Calculated properties

formula & symmetry & method & result \\
\hline
B3 aluminum monophosphide (110) & - & the study of adsorption in HSE06+D4 (starting from r2SCAN's structures) & oxygen adsorption energy E_ads at the HSE06-D4 level 0.31 eV; sulfur adsorption energy E_ads at the HSE06-D4 level -0.27 eV; E_ads(O) − E_ads(S) (HSE06+D4) 0.58 eV \\
CdBeSe2 & I-42d & HSE06 & calculated smallest direct gap 2.77 eV; calculated Eg^SOC 2.65 eV \\
KTlCO3 & P-3m1 & r2SCAN+rVV10 & mass per unit volume 5.26 g cm⁻³; decomposition energy ΔEd (compound minus competing phases) 8 meV per atom; atomisation energy per atom 4.83 eV per atom \\
Ga3SbTe3 (10-1) & Cm & r2SCAN+rVV10 & surface energy γ 0.53 J m⁻² \\
SrInReO6 (0001) & P-31c & r2SCAN & E_vac − E_VBM 5.19 eV \\
SmPtCd & P-62m & r2SCAN & mass per unit volume 11.38 g cm⁻³; decomposition energy ΔEd (compound minus competing phases) -38 meV per atom; DOS at the Fermi level 0.76 per eV per atom \\
LuBiS3 & Pnma & r2SCAN & mass per unit volume 6.89 g cm⁻³; decomposition energy ΔEd (compound minus competing phases) 83 meV per atom; atomisation energy per atom 4.39 eV per atom \\
Ba3GeO5 & P4/ncc & r2SCAN & net magnetic moment μ 0.00 μB/atom \\